Formula & System & Method & Remark & ⁷¹Ga NMR quadrupolar coupling parameter C_Q [MHz] & EFG tensor asymmetry \\
\hline
amorphous phase of In-Ga-Zn-O with 2:3:1 cation stoichiometry & Ga atom (bonded to 4 O; 2.77 Å from the defect) at an O vacancy (charge +2; the missing O was bonded to 3 In; nearest metals In at 2.2 Å, In at 2.4 Å, In at 2.7 Å, Ga at 2.8 Å and Zn at 3.3 Å) & r²SCAN & such values missed their lab check; a learned potential made the glass & 11.7 & 0.87 \\